Crystal & Case & Method & Remark & Result \\
\hline
short-circuited Ir(001)/BaTiO3(001)/Ir(001) capacitor with a tetragonal P4mm film & 16 cation planes thick, ending in TiO2 below and BaO above, fcc Ir strained to fit the film, abrupt single-domain model, polarized toward the top interface, at the interface that the polarization points toward & r2SCAN+rVV10 & not checked against measurements & distance between the film's outermost cation plane and the first electrode plane 3.24 Å; corrugation of the electrode plane nearest the film 0.04 Å; Bader charge per unit area of the electrode half nearer the interface -1.74 e/nm²; average net Bader charge of the outermost O in the film -1.23 e; greatest out-of-plane protrusion of the film's O atoms past its interfacial cation layer -0.19 Å \\
wurtzite Al0.67Sc0.33N(0001) film sandwiched between N-terminated TaN(111) electrodes under short-circuit conditions & 8 cation layers thick, ordered alloy with zigzag minority-cation chains, rock-salt TaN strained to match the film, abrupt single-domain model, interface with the polarization pointing toward it & r2SCAN+rVV10 & not checked against measurements; the electrode is strained by up to 5.4%; an electrode reconstructed & distance between the film's outermost cation plane and the first electrode plane 1.98 Å; corrugation of the electrode plane nearest the film 0.08 Å; Bader charge per unit area of the electrode half nearer the interface -4.09 e/nm²; average net Bader charge of the outermost N in the film -2.22 e; greatest out-of-plane protrusion of the film's N atoms past its interfacial cation layer -0.48 Å \\
a shorted capacitor of polar (Pca21) Hf0.5Zr0.5O2 (001) between O-ended IrO2(100) electrodes & 4 cation planes thick, ordered alloy, rutile IrO2 strained to fit the film, abrupt single-domain model, polarization counted from cubic fluorite, polarity named as it started, at the interface that the polarization points away from & r2SCAN+rVV10 & not checked against measurements; the film distorted out of its phase; the film reconstructed here & distance between the film's outermost cation plane and the first electrode plane 1.63 Å; corrugation of the electrode plane nearest the film 0.36 Å; Bader charge per unit area of the electrode half nearer the interface -1.31 e/nm²; average net Bader charge of the outermost O in the film -1.11 e; greatest out-of-plane protrusion of the film's O atoms past its interfacial cation layer 1.42 Å \\
shorted metal-ferroelectric-metal structure of Pca2_1 Hf0.5Zr0.5O2(001) with N-terminated NbN(111) as top and bottom electrodes & 8 cation planes thick, ordered alloy, rock-salt NbN strained to fit the film, abrupt single-domain model, polarization counted from cubic fluorite, at the interface that the polarization points toward & r2SCAN+rVV10 & not checked against measurements; an electrode reconstructed; the film reconstructed here & distance between the film's outermost cation plane and the first electrode plane 2.05 Å; corrugation of the electrode plane nearest the film 0.38 Å; Bader charge per unit area of the electrode half nearer the interface -2.98 e/nm²; average net Bader charge of the outermost O in the film -1.26 e; greatest out-of-plane protrusion of the film's O atoms past its interfacial cation layer 0.47 Å \\
ferroelectric Pca2_1 Hf0.5Zr0.5O2(001) film sandwiched between W(110) electrodes under short-circuit conditions & 8 cation planes thick, ordered alloy, bcc W strained to fit the film, abrupt single-domain model, polarization counted from cubic fluorite, with 1/6 O removed for each outermost cation at its top interface, polarized away from the top interface, at the interface that the polarization points away from & r2SCAN+rVV10 & not checked against measurements & distance between the film's outermost cation plane and the first electrode plane 2.78 Å; corrugation of the electrode plane nearest the film 0.23 Å; Bader charge per unit area of the electrode half nearer the interface 2.14 e/nm²; average net Bader charge of the outermost O in the film -1.26 e; greatest out-of-plane protrusion of the film's O atoms past its interfacial cation layer 1.48 Å \\
wurtzite GaN(0001) film sandwiched between Zr-terminated ZrN(111) electrodes under short-circuit conditions & 8 cation planes thick, rock-salt ZrN strained to fit the film, abrupt single-domain model, at the interface that the polarization points away from & r2SCAN+rVV10 & not checked against measurements & distance between the film's outermost cation plane and the first electrode plane 2.46 Å; corrugation of the electrode plane nearest the film 0.00 Å; Bader charge per unit area of the electrode half nearer the interface 7.11 e/nm²; average net Bader charge of the outermost N in the film -1.74 e; greatest out-of-plane protrusion of the film's N atoms past its interfacial cation layer 0.75 Å \\
shorted metal-ferroelectric-metal structure of Pca2_1 Hf0.5Zr0.5O2(001) with Ti-terminated TiN(111) as top and bottom electrodes & 8 cation planes thick, ordered alloy, rock-salt TiN strained to fit the film, abrupt single-domain model, polarization counted from cubic fluorite, with 1/2 O removed for each outermost cation at its top interface, polarized toward the top interface, at the interface that the polarization points toward & r2SCAN+rVV10 & not checked against measurements; the film became distorted at an interface; the film reconstructed here & distance between the film's outermost cation plane and the first electrode plane 2.57 Å; corrugation of the electrode plane nearest the film 0.16 Å; Bader charge per unit area of the electrode half nearer the interface 3.14 e/nm²; average net Bader charge of the outermost O in the film -1.45 e; greatest out-of-plane protrusion of the film's O atoms past its interfacial cation layer 1.25 Å \\
shorted metal-ferroelectric-metal structure of Pca2_1 HfO2(001) with B-terminated ZrB2(0001) as top and bottom electrodes & 8 cation planes thick, AlB2-type ZrB2 strained to fit the film, abrupt single-domain model, polarization counted from cubic fluorite, at the interface that the polarization points toward & r2SCAN+rVV10 & not checked against measurements; the film reconstructed here & distance between the film's outermost cation plane and the first electrode plane 2.15 Å; corrugation of the electrode plane nearest the film 0.43 Å; Bader charge per unit area of the electrode half nearer the interface -1.34 e/nm²; average net Bader charge of the outermost O in the film -1.37 e; greatest out-of-plane protrusion of the film's O atoms past its interfacial cation layer 0.76 Å \\
wurtzite Al0.67Sc0.33N(0001) film sandwiched between V-terminated VN(111) electrodes under short-circuit conditions & 8 cation layers thick, ordered alloy with zigzag minority-cation chains, rock-salt VN strained to match the film, abrupt single-domain model, interface with the polarization pointing toward it & r2SCAN+rVV10 & not checked against measurements; an electrode reconstructed & distance between the film's outermost cation plane and the first electrode plane 2.48 Å; corrugation of the electrode plane nearest the film 0.48 Å; Bader charge per unit area of the electrode half nearer the interface -0.43 e/nm²; average net Bader charge of the outermost N in the film -2.24 e; greatest out-of-plane protrusion of the film's N atoms past its interfacial cation layer -0.37 Å \\
a shorted capacitor of wurtzite GaN (0001) between C-ended TaC(111) electrodes & 8 cation planes thick, rock-salt TaC strained to fit the film, single domain, at the interface that the polarization points toward & r2SCAN+rVV10 & not checked against measurements; an interface reacted & distance between the film's outermost cation plane and the first electrode plane 2.01 Å; corrugation of the electrode plane nearest the film 0.00 Å; Bader charge per unit area of the electrode half nearer the interface -4.46 e/nm²; average net Bader charge of the outermost N in the film -1.59 e; greatest out-of-plane protrusion of the film's N atoms past its interfacial cation layer -0.66 Å \\
a shorted capacitor of wurtzite AlN (0001) between Zr(0001) electrodes & 8 cation planes thick, hcp Zr strained to fit the film, single domain, at the interface that the polarization points toward & r2SCAN+rVV10 & not checked against measurements; an electrode reconstructed; an interface reacted & distance between the film's outermost cation plane and the first electrode plane 2.46 Å; corrugation of the electrode plane nearest the film 0.00 Å; Bader charge per unit area of the electrode half nearer the interface 3.33 e/nm²; average net Bader charge of the outermost N in the film -2.42 e; greatest out-of-plane protrusion of the film's N atoms past its interfacial cation layer -0.62 Å \\
shorted metal/Ga0.67Sc0.33N/metal structure ((0001)-oriented wurtzite film, Ti(0001) electrodes) & 8 cation planes thick, ordered alloy with zigzag chains of the rarer cation, hcp Ti strained to fit the film, single domain, at the interface that the polarization points toward & r2SCAN+rVV10 & not checked against measurements; an electrode reconstructed; an interface reacted; the film reconstructed here & distance between the film's outermost cation plane and the first electrode plane 0.93 Å; corrugation of the electrode plane nearest the film 2.70 Å; Bader charge per unit area of the electrode half nearer the interface 19.20 e/nm²; average net Bader charge of the outermost N in the film -1.78 e; greatest out-of-plane protrusion of the film's N atoms past its interfacial cation layer 0.59 Å \\
wurtzite Al0.67Sc0.33N(0001) film sandwiched between Ti-terminated TiN(111) electrodes under short-circuit conditions & 8 cation planes thick, ordered alloy with zigzag chains of the rarer cation, at -2% biaxial strain, rock-salt TiN strained to fit the film, abrupt single-domain model, at the interface that the polarization points toward & r2SCAN+rVV10 & not checked against measurements; the electrode is strained by up to 7.5% & distance between the film's outermost cation plane and the first electrode plane 2.63 Å; corrugation of the electrode plane nearest the film 0.21 Å; Bader charge per unit area of the electrode half nearer the interface -0.73 e/nm²; average net Bader charge of the outermost N in the film -2.23 e; greatest out-of-plane protrusion of the film's N atoms past its interfacial cation layer -0.56 Å \\
wurtzite-phase Al0.67Sc0.33N(0001) layer between two aluminum (111) contacts held at the same potential & 16 cation planes thick, ordered alloy with zigzag chains of the rarer cation, fcc Al strained to fit the film, abrupt single-domain model, at the interface that the polarization points away from & r2SCAN+rVV10 & not checked against measurements; an electrode reconstructed & distance between the film's outermost cation plane and the first electrode plane 2.58 Å; corrugation of the electrode plane nearest the film 0.88 Å; Bader charge per unit area of the electrode half nearer the interface 5.67 e/nm²; average net Bader charge of the outermost N in the film -2.29 e; greatest out-of-plane protrusion of the film's N atoms past its interfacial cation layer 0.57 Å \\
shorted metal-ferroelectric-metal structure of Pca2_1 ZrO2(001) with C-terminated TaC(111) as top and bottom electrodes & 8 cation planes thick, rock-salt TaC strained to fit the film, abrupt single-domain model, polarization counted from cubic fluorite, at the interface that the polarization points away from & r2SCAN+rVV10 & not checked against measurements; an electrode reconstructed & distance between the film's outermost cation plane and the first electrode plane 2.18 Å; corrugation of the electrode plane nearest the film 0.41 Å; Bader charge per unit area of the electrode half nearer the interface 2.35 e/nm²; average net Bader charge of the outermost O in the film -1.28 e; greatest out-of-plane protrusion of the film's O atoms past its interfacial cation layer 2.15 Å \\
shorted metal-ferroelectric-metal structure of Pca2_1 ZrO2(001) with Mo-terminated MoN(0001) as top and bottom electrodes & 8 cation planes thick, NiAs-type MoN strained to fit the film, abrupt single-domain model, polarization counted from cubic fluorite, at the interface that the polarization points toward & r2SCAN+rVV10 & not checked against measurements; the electrode is strained by up to 7.6% & distance between the film's outermost cation plane and the first electrode plane 2.61 Å; corrugation of the electrode plane nearest the film 0.12 Å; Bader charge per unit area of the electrode half nearer the interface -0.38 e/nm²; average net Bader charge of the outermost O in the film -1.24 e; greatest out-of-plane protrusion of the film's O atoms past its interfacial cation layer 0.49 Å \\